First-principles data

HSE06 hybrid DFT gives MgBe2H6 [F222] a calculated least direct gap of 6.41 eV, a density of 0.73 g/cm³ and an energy above competing phases of 39 meV/atom. DFT (PBE) predicts that HoIr2Si2 [I4/mmm] has a density of 12.19 g/cm³, an energy above competing phases of -94 meV/atom and a states at Fermi level of 0.39 per eV per atom.